Calculated properties

crystal & space group & system & functional & remark & result \\
\hline
HfC & #225 & dissolved Si, element-rich limits at μ$_i$ = μ$_i$(pure element) or where a vacancy formation energy reaches zero, other compounds neglected & PBEsol on r2SCAN geometries & not checked against measurements & equilibrium activation energy of diffusion as an interstitial, from its most stable site (Hf-rich) 6.16 eV; equilibrium activation energy of diffusion as an interstitial, from its most stable site (C-rich) 4.94 eV \\
HfN & Fm-3m & dissolved Fe, rich limits set by the pure elements or spontaneous vacancies, ignoring other compounds & RPBE on r2SCAN geometries & not checked against measurements & equilibrium activation energy of diffusion as an interstitial, from its most stable site (Hf-rich) 4.63 eV; equilibrium activation energy of diffusion as an interstitial, from its most stable site (N-rich) 5.39 eV \\
MoC & P-6m2 & dissolved Cr, rich limits set by the pure elements or spontaneous vacancies, ignoring other compounds & RPBE on r2SCAN geometries & not checked against measurements & equilibrium activation energy of diffusion as an interstitial, from its most stable site (Mo-rich) 7.19 eV; equilibrium activation energy of diffusion as an interstitial, from its most stable site (C-rich) 7.56 eV \\
IrSi & #62 & dissolved Pd, element-rich limits at μ$_i$ = μ$_i$(pure element) or where a vacancy formation energy reaches zero, other compounds neglected & RPBE on r2SCAN geometries & not checked against measurements & equilibrium activation energy of diffusion as an interstitial, from its most stable site (Ir-rich) 3.18 eV; equilibrium activation energy of diffusion as an interstitial, from its most stable site (Si-rich) 4.50 eV \\